Calculated properties

* rhombohedral SiB6 (silicon hexaboride) [R-3m, #166]: r²SCAN formation energy 0.0 eV per atom [measured: SiB6 (phase not stated): formation enthalpy = -122 kJ/mol]
* tetragonal NaTaPd6 [P4/mmm, #123]: r²SCAN density 11.32 g/cm³, cohesive energy 4.55 eV/atom, states at Fermi level 0.597 per eV per atom
* tetragonal LuFe4P2(211) surface [P42/mnm, #136]: r²SCAN surface energy 1.7 J/m²
* monoclinic Tl6HgTcP8O16F16(111) surface [C2/m, #12]: r2SCAN+rVV10 (remark: perhaps lowered by a distortion) surface energy 0.2 J/m²
* orthorhombic Mg2CoNiIr2 [Ama2, #40]: r²SCAN shear modulus 68 GPa, Young's modulus 180 GPa
* Sr3MgGeTe2 [P4/nmm]: r2SCAN+rVV10 formation energy -1.4 eV per atom
* InAlP2 [Pna21]: r²SCAN volume 23 Å³ per atom
* rhombohedral ZrFe3(10-14) surface [R-3m, #166]: r²SCAN work function 3.5 eV
* monoclinic Sr3As8Te3 [C2/m, #12]: r2SCAN+rVV10 density 5.20 g/cm³, energy above competing phases 51 meV/atom, cohesive energy 3.53 eV/atom, states at Fermi level 0.07 per eV per atom
* Mg2Mo3O8 [P63mc]: r2SCANh net magnetic moment 0.0 μB per atom
* hexagonal LuScAs2(10-10) surface [P63mc, #186]: r²SCAN work function 4.5 eV
* trigonal GaCrS3 [P3c1, #158]: r2SCAN+rVV10 barrier to sliding 0.44 meV/Å²
* monoclinic La2Ti3O9 [C2/m, #12]: HSE theoretical band gap 3.6 eV
* orthorhombic Ni3SnGe2 [Immm, #71]: r²SCAN shear modulus 71 GPa, Young's modulus 183 GPa
* Y2AlSi2 [Immm], (110) surface: r²SCAN surface energy 1.2 J/m²
* tetragonal TaF4 (tantalum(IV) fluoride) [I4/mmm, #139]: r2SCAN+D4 net magnetic moment 0.0 μB per atom